First-principles data

formula, symmetry, functional, result
I1 S4 V1, P-1, r²SCAN, equilibrium crystal shape (ECS) elongation 4.47; largest {hkl} Wulff area fraction 54 %
mu-Nb6Fe7, R-3m, r²SCAN, equilibrium crystal shape (ECS) elongation 1; degree of flatness of the equilibrium particle shape 1.004; largest {hkl} Wulff area fraction 29 %; ⟨γ⟩_Wulff 2.67 J/m2; energy of formation for a particle 5 nanometres in size 0.263 eV atom⁻¹; Wulff crystal sphericity 0.98